Calculated properties

Crystal	System	Theory	Remark	Result
alpha-cristobalite SiO2 (101) surface, single silanol coverage 4.9 /nm²	reaction O-HfBr3* + H2O → O-HfBr2(OH)* + HBr (co-reactant's ligand exchange; following O-H* + HfBr4 → O-HfBr3* + HBr; the grafted Hf is bonded to one O and one OH of the surface), surface supercell of 1.63 nm²	HSE06-D3(BJ)//r2SCAN+rVV10	not checked against measurements	adsorption energy before reaction, E(adsorbed) − E(separated) -0.94 eV; energy of the separated products relative to the separated reactants 0.33 eV; reaction energy from separated reactants to adsorbed products, before desorption 0.12 eV; desorption energy of the gaseous product 0.21 eV
H-covered Si(110) surface, apart from the reacting sites	reaction GeH4(g) → GeH3* + H* (dissociative adsorption) at two bonded surface atoms (bare Si and bare Si), surface supercell of 1.25 nm²	HSE06-D3(BJ)//r2SCAN+rVV10 with a ωB97M-V cluster correction	not checked against measurements	adsorption energy before reaction, E(adsorbed) − E(separated) -0.42 eV; reaction energy from separated reactants to product -2.53 eV